compound; space group; system; functional; remark; isotropic ²⁹Si hyperfine coupling a [MHz]; axial ²⁹Si hyperfine coupling b (A∥ = a + 2b) [MHz]
4H-SiC; -; S dopant on a C site adjacent to a Ti dopant on a Si site, 4H polytype, charge 0, spin 1, on the quasi-cubic site of C and the quasi-cubic site of Si, about C3v symmetry, nucleus: Si with 3 C at 1.84 to 1.86 Å and 1 S at 2.16 Å, 3.73 Å from the atom with the most spin, mean of 3 alike; PBEsol on HSE06 geometries; the isotropic part lacks core polarization; -23.0; -1.67
β-Si3N4; P63/m; Tc dopant on a Si site, charge -2, spin 1/2, about C1 symmetry, nucleus: Si with 4 N at 1.64 to 1.77 Å, 2.94 Å from the atom with the most spin; DFT-HSE06; the isotropic part lacks core polarization; -17.5; -1.31
diamond cubic Si; Fd-3m; S on Si's site, charge +1, spin 1/2, about Td symmetry, nucleus: Si with 4 Si at 2.35 to 2.36 Å, 4.5 Å from the atom with the most spin, mean of 6 alike; r2SCAN on HSE06 geometries; the isotropic part lacks core polarization; -3.33; 0.10